First-principles data

| compound | system | method | remark | quadrupole coupling C_Q of ¹⁷O [MHz] |
|---|---|---|---|---|
| amorphous InGaZnO<sub>4</sub> quenched at 3 K/ps | O atom (bonded to 2 Ga and 2 Zn; 3.98 Å from the defect) at interstitial H (charge -1; as a hydroxyl; nearest metals Ga at 2.3 Å, Ga at 2.5 Å, In at 2.7 Å, In at 2.9 Å and Ga at 2.9 Å) | LAK on r2SCAN geometries | such values missed their lab check; a learned potential made the glass; it may ionize in a larger cell; metals trap two of the electrons, and in HSE06 such forms are almost never as stable as charge +1; includes a lasting rearrangement of the glass | 3.22 |